chalcopyrite-ordered As2GaIn, temperature: 300, bands: hse06, carriers: holes, doping: 19 / strained cells' levels (r2SCAN, without spin-orbit coupling) / hole deformation potential 1.8 eV
BiHgNaSr (space group P4/nmm) / strained cells' levels (r2SCAN, without spin-orbit coupling) / hole deformation potential 1.7 eV
MgCd3Sb8 (space group C222), temperature: 600, bands: hse06, carriers: holes, doping: 19 / strained cells' levels (r2SCAN, without spin-orbit coupling) / hole deformation potential 1.0 eV
CdTe2 (space group Pa-3), temperature: 600, bands: hse06, carriers: holes, doping: 19 / strained cells' levels (r2SCAN, without spin-orbit coupling) / hole deformation potential 2.7 eV
half-Heusler PbPtZr, temperature: 900, bands: hse06, carriers: holes, doping: 19 / strained cells' levels (r2SCAN, without spin-orbit coupling) / hole deformation potential 1.6 eV
GeSnTe2 (space group R3m), temperature: 300, bands: hse06, carriers: holes, doping: 19 / strained cells' levels (r2SCAN, without spin-orbit coupling) / hole deformation potential 3.2 eV
GeN2SeSr6 (space group Pmn21), temperature: 600, bands: hse06, carriers: holes, doping: 19 / strained cells' levels (r2SCAN, without spin-orbit coupling) / hole deformation potential 1.9 eV
CrI12Zr6 (space group R-3), temperature: 900, bands: hse06, carriers: holes, doping: 19 / strained cells' levels (r2SCAN, without spin-orbit coupling) / hole deformation potential 0.5 eV
SSe3 (space group P3121), temperature: 600, bands: hse06, carriers: holes, doping: 19 / strained cells' levels (r2SCAN, without spin-orbit coupling) / hole deformation potential 1.9 eV
CuLuO3 (space group Pnma) / strained cells' levels (r2SCAN, without spin-orbit coupling) / hole deformation potential 1.1 eV
HgAsP (space group Pna21), temperature: 600, bands: hse06, carriers: holes, doping: 19 / strained cells' levels (r2SCAN, without spin-orbit coupling) / hole deformation potential 2.1 eV
Ag2BGaO4 (space group I-4) / strained cells' levels (r2SCAN, without spin-orbit coupling) / hole deformation potential 3.1 eV
rock-salt InN (space group Fm-3m) / strained cells' levels (r2SCAN, without spin-orbit coupling) / hole deformation potential 1.6 eV
AgInTe2 (silver indium telluride) (space group I-42d), temperature: 600, bands: hse06, carriers: holes, doping: 19 / strained cells' levels (r2SCAN, without spin-orbit coupling) / hole deformation potential 2.7 eV
As4Mg (space group P41212), temperature: 300, bands: hse06, carriers: holes, doping: 19 / strained cells' levels (r2SCAN, without spin-orbit coupling) / hole deformation potential 0.6 eV
Pb2SSe (space group R-3m), temperature: 600, bands: hse06, carriers: holes, doping: 19 / strained cells' levels (r2SCAN, without spin-orbit coupling) / hole deformation potential 3.9 eV